Task: estimate the ωB97M-V//ωB97X-D3(BJ) result for gaseous As(SH)3 (name: tris(sulfanyl)arsine).
Answer: As 4p character of the excess-electron orbital in the relaxed anion 63 %, S 3p character of the excess-electron orbital in the relaxed anion 35 % and excess-electron orbital RMS radius (optimised anion) 2.1 Å

Q: What does HSE06//r2SCAN+rVV10 give for the removal of one surface atom as SiF4(g) on (101)-oriented α-cristobalite SiO2 whose surface, originally holding 4.9 F/nm², has lost 1.2 O/nm² and gained 2 F for every O lost (1.63 nm² cell) (remark: not checked against measurements; an upper bound)?
A: The removal energy of the most easily removed site found, with surface species providing any ligands is 1.80 eV.

Task: estimate the HSE06 on r2SCAN geometries result for a Ga atom (bonded to 4 O; 3.88 Å from the defect) at an O vacancy holding two H (charge +2; as one H on metal and a hydroxyl; the missing O was bonded to 3 In and 1 Zn; nearest metals In at 2.0 Å, In at 2.3 Å, In at 2.4 Å, Zn at 2.4 Å and Zn at 3.0 Å) in non-crystalline InGaZnO4 (remark: such values missed their lab check; a learned potential made the glass).
Answer: C_Q (e²qQ/h) of ⁷¹Ga -9.9 MHz

Task: estimate the harmonic transition-state theory on optB88-vdW//rev-vdW-DF2 result for cyclo[CH2CHCHCHCHCH]* → C6H6* + H* on Ru(10-11) (remark: the same calculation in rev-vdW-DF2 missed its lab check on barriers; the saddle is mainly another motion than the bond's breaking).
Answer: 200 °C forward rate constant, log10(k/s⁻¹) 9.1, 300 °C forward rate constant, log10(k/s⁻¹) 9.7, 400 °C forward rate constant, log10(k/s⁻¹) 10.1 and log10 of the reverse rate coefficient in s⁻¹ per surface site at 300 °C, for unit coverages of the reacting species 3.1

Task: estimate the r2SCAN result for a V_O–N complex near the Si(001)/HfO2 interface (0.3 Å into the amorphous HfO2 from interface 1, the upper (001) face of Si against HfO2) (remark: one site in one model; the defect moves or rebonds away from this site; a nearby site is lower; includes a wider rearrangement of the stack; not checked against measurements).
Answer: N binding energy with respect to the isolated atom, Fermi energy at the valence-band edge of Si (positive if binding is favourable) 7.36 eV

Task: estimate the rev-vdW-DF2 result for the elementary step Ta(CH3O)4* + * → Ta(CH3O)3* + CH3O* on Al-terminated Al3Ta(110) (remark: this method missed its lab check).
Answer: transition-state energy relative to the adsorbed reactant 1.05 eV

Q: What does RPBE//r2SCAN+rVV10 give for S-covered Al(110) at a coverage of 17.8 S atoms/nm², starting from the clean surface (0.90 nm² cell) (remark: a rebuilt layer, which a real surface needn't reach; r2SCAN+rVV10 missed its lab check on level shifts)?
A: The vacuum level relative to the Fermi level is 4.47 eV and the work function change upon surface modification is 0.44 eV.

Q: What does LAK + Boltzmann transport with a constant mean free path give for WAs2 (C2/m) (r2SCAN structure, axes b < c < a) (remark: the same calculation in r2SCAN missed its lab check; a component's sign depends on the scattering that is assumed; so anisotropic that a polycrystal's value can lie far from the mean)?
A: The directional mean of the ordinary Hall coefficient for ωcτ ≪ 1 at 295 K (RH < 0 for electrons) is -1.29 ×10⁻¹⁰ m³/C.

Q: What does r2SCAN give for an In atom (bonded to 5 O at 2.05 to 2.27 Å) in amorphous In-Ga-Zn oxide (In:Ga:Zn = 10:1:1) (defect-free, quenched sample 1) (remark: such values missed their lab check, which had only other elements; a learned potential made the glass; the sign means little, as η is near 1)?
A: The ¹¹⁵In NMR quadrupolar coupling parameter C_Q is -181 MHz and the quadrupolar asymmetry parameter ηQ is 0.95.

Q: What does RPBE on r2SCAN geometries give for dissolved Pt in RuAl (Pm-3m) (rich limits set by the pure elements or spontaneous vacancies, ignoring other compounds) (remark: the same calculation in r2SCAN missed its lab check; this route is in doubt)?
A: The activation energy for Al-vacancy-mediated diffusion at equilibrium under Ru-rich conditions, referenced to the most stable site is 6.71 eV and the Al-rich equilibrium activation enthalpy of diffusion via V_Al, with its most stable site as the zero of energy is 10.51 eV.

Q: What does PBE0-D3(BJ) give for the gas-phase reaction SiF3(NEt2) → SiHF3 + EtN=CHMe?
A: The magnitude of the imaginary vibrational frequency at the first-order saddle point is 722 cm-1, the interatomic distance between carbon and hydrogen in the transition state, for the bond that breaks is 1.843 Å, the interatomic distance between silicon and nitrogen in the transition state, for the bond that breaks is 1.811 Å and the TS Si-H bond distance (bond being made) is 1.643 Å.

Task: estimate the LAK ΔSCF on r2SCAN geometries result for a Ga atom (neighbours O at 1.80, 1.82, 1.85 and 2.01 Å; nearest metal Zn at 2.87 Å; 2.4 Å from the defect) at interstitial H (charge +1; as a hydroxyl; nearest metals Ga at 2.4 Å, In at 2.6 Å, In at 2.6 Å, Zn at 2.7 Å and Zn at 2.9 Å) in a-InGaZnO (In:Ga:Zn = 1:3:6) (remark: not checked against measurements; a learned potential made the glass; without the cell's charged background, about 0.2 eV higher per unit of positive charge).
Answer: core-electron binding energy shift ΔCEBE of Ga 2p from the Ga mean in the defect-free film 0.08 eV

Task: estimate the harmonic transition-state theory on rev-vdW-DF2 result for CH2C* → CHC* + H* on Al/Sc-terminated Al3Sc(111) (remark: this method missed its lab check on barriers).
Answer: 200 °C forward rate constant, log10(k/s⁻¹) 3.8, 300 °C forward rate constant, log10(k/s⁻¹) 5.5, 400 °C forward rate constant, log10(k/s⁻¹) 6.6 and log10 of the reverse rate coefficient in s⁻¹ per surface site at 300 °C, for unit coverages of the reacting species 6.5

Task: estimate the r2SCAN with a full core hole result for an O atom (neighbours In at 2.05 Å (which has 4 O), In at 2.25 Å (6 O), In at 2.27 Å (6 O), Zn at 2.28 Å (4 O); 1.96 Å from the defect) at an O vacancy (charge +2; the missing O was bonded to 1 In and 3 Zn; nearest metals Zn at 1.9 Å, Zn at 2.1 Å, In at 2.2 Å, Zn at 2.5 Å and Zn at 3.6 Å) in amorphous In-Ga-Zn oxide (In:Ga:Zn = 1:1:4) (1 eV broadening, energy scale calibrated to ZnO's measured peak) (remark: such values missed their lab check; a learned potential made the glass).
Answer: O K-edge absorption onset at a cross section of 0.25 Mb 531.12 eV, O K-edge XAS intensity-weighted average energy (IWAE, 528–548 eV) 537.81 eV, 1st peak energy in O K-XANES (of 2 peaks) 533.2 eV and O K-edge absorption peak energy (2nd of 2 peaks) 537.6 eV

Task: estimate the r2SCAN result for Ca on Hf's site next to Si on Hf's site in monoclinic HfO2 (P21/c) (charge -2, C1 symmetry, local vibrational mode: the highest of 2, mainly a stretch of O-Si) (remark: its lab check passed, but had no case like this; the structure may be metastable in r2SCAN).
Answer: harmonic frequency ω 989 cm-1, harmonic frequency with the defect's ²⁸Si replaced by ³⁰Si 983 cm-1 and harmonic vibrational frequency with ¹⁸O substituted for ¹⁶O at an O site 1.62 Å from the defect Si atom 947 cm-1

Q: What does HSE06 on r2SCAN geometries give for slip by 1/3[1-100] on the (0001) plane in SiC (P6_3mc) (6H polytype, in the glide set, with 10×10²⁰ free electrons per cm³) (remark: not checked against measurements)?
A: The γus (normal relaxation only) is 3101 mJ/m² and the GSFE at full slip (normal relaxation only) is -26.1 mJ/m².

Task: estimate the HSE06 (partly with r2SCAN force constants) + T-matrix and Boltzmann transport result for an O interstitial defect in alpha-GaN (charge -2, no free-carrier scattering, 1e20 defects/cm³, 300 K, relaxation-time approximation) (remark: the same calculation in r2SCAN missed its lab check on dopants that give free carriers; the defect's scattering is probably a little low).
Answer: phonon frequency at 50% cumulative lattice thermal conductivity 1.9 THz and phonon MFP Λ at κ_cum/κL = 50% 890 nm

Q: What does r2SCAN+rVV10 give for Mg and Hf co-doped wurtzite GaN (4.17% and 4.17% of cation sites, respectively) (stress-free, one quasi-random Ga44Mg2Hf2N48 cell)?
A: The mean Born effective charge of gallium at right angles to the c axis is 2.65 e, the average Born effective charge of Ga along the c axis is 2.78 e, the mean Born effective charge of magnesium at right angles to the c axis is 1.87 e, the average Born effective charge of Mg along the c axis is 1.98 e, the mean Born effective charge of hafnium at right angles to the c axis is 3.38 e and the average Born effective charge of Hf along the c axis is 3.90 e.

Task: estimate the ωB97X-D3(BJ) result for gaseous Ir(hfac)(C2H4)2⁺ (doublet, cation of: bis(ethylene)(hexafluoroacetylacetonato)iridium).
Answer: vibrational zero-point energy 4.893 eV

Task: estimate the ωB97X-D3(BJ) result for the gas-phase oxidative addition Pt(acac)2 + H2O → PtH(acac)2(OH) (acac: acetylacetonate) (remark: a species has a lower, rearranged form).
Answer: d(O–H) of the broken bond in the product 2.48 Å, Mayer bond order of the broken O-H bond in the product 0.00, new Pt–O bond length in the product 1.95 Å, Mayer bond order of the product's new platinum–oxygen bond 0.91, new Pt–H bond length in the product 1.53 Å and Mayer bond order of the product's new platinum–hydrogen bond 0.92

Task: estimate the PBEsol result for diffusion of the Ga_Si-V_Si complex in c-Si (path: the lowest for long-range travel, charge 0).
Answer: activation energy for migration 0.94 eV

Q: What does r2SCAN+rVV10 give for free-standing monolayer 1H-MoS2 with a 21.8°, Mo-Mo-bonded 5-7 tilt boundary and one adsorbed Na atom (where it lands, in a periodic sheet of 120 atoms) (remark: the cell has a second, opposite boundary)?
A: The energy of the highest occupied state referenced to the atom-side vacuum level is -5.12 eV and the LUMO energy relative to the vacuum level on the atom's side is -4.93 eV.

Task: estimate the rev-vdW-DF2 result for Si-terminated tetragonal WSi2(112) with one W atom 5.1 Å below the surface replaced by S (S relaxes off the site).
Answer: height h of S above the top atoms of the bare surface -5.16 Å, shift of S from its lattice site 0.87 Å, distance from the sulfur atom to its nearest silicon neighbor 2.25 Å, distance from the sulfur atom to its nearest tungsten neighbor 2.60 Å, Bader net atomic charge Q(S) -1.32 e and maximum displacement of the host atoms 0.30 Å

Q: What does r2SCAN+rVV10 give for Pca2₁ HfO2 with 3.12% Sr on cation sites, compensated by vacancies on 1.56% of O sites (clamped to the polar phase's (111) plane at 0% biaxial strain, in its own lowest orientation, one quasi-random Hf31SrO63 cell)?
A: The effective coordination number of Sr is 6.3, the average first-shell bond length of Sr is 2.434 Å, the effective coordination number of Hf is 6.7, the average first-shell bond length of Hf is 2.128 Å, the effective coordination number of O is 3.4 and the average first-shell bond length of O is 2.129 Å.